First-principles data

rev-vdW-DF2 on r2SCAN+rVV10 geometries predicts that one V atom on free-standing graphene with a divacancy (remark: not checked against measurements; leaving the opening costs more) has a cross-layer diffusion barrier starting at the landing site of 0.98 eV.